Simulation summary

- ordered In₀.₃₇₅Ga₀.₆₂₅Se, isolated sheet: PBEsol electron affinity χ 4.2 eV
- Bi₆Sb₂Se₁₁S, isolated sheet: r²SCAN electron affinity χ 4.9 eV
- indium copper oxide (InCu₃O₂) [R3̄m, #166], (0001) surface, film thickness 13.0 Å: r²SCAN electron affinity χ 4.0 eV
- InGaSe2 [P63mc], sheet, 3 layers: HSE06@PBE (remark: doubtful) electron affinity χ 4.1 eV
- ordered CdS₀.₅Se₀.₅ [R3m, #160], (112̄0) surface, film thickness 4.3 Å: PBE electron affinity χ 3.9 eV
- alpha-SnO [P4/nmm, #129], isolated sheet, 2-layer-thick film: r2SCAN+rVV10 electron affinity χ 3.5 eV [experiment: SnO (P4/nmm): electron affinity = 3.8 eV (printed film about 4 nm thick, UPS)]
- indium gallium telluride (InGa₅Te₆) [Cm, #8], isolated sheet, 1 monolayer: LDA electron affinity χ 4.1 eV
- SiO₂, (001)-oriented film, thickness ≈ 9 Å, Se substituted for the outermost O: PBE+D3 electron affinity χ 4.1 eV